{"formula": "NiP3W2(1 0 0) slab", "sg": "#12", "case": "18.2-Å-thick slab", "xc": "r2SCAN+SOC", "calculated VBM–CBM gap [eV]": 0.00}